Sc-site W at the [001] symmetric tilt Σ5 (310) boundary in the L1₂ intermetallic Al₃Sc, one solute atom per 1.06 nm² | r²SCAN (remark: not checked against measurements) | impurity segregation energy at the most favourable site with respect to a substitutional lattice site in bulk Al₃Sc (negative = exothermic) -0.78 eV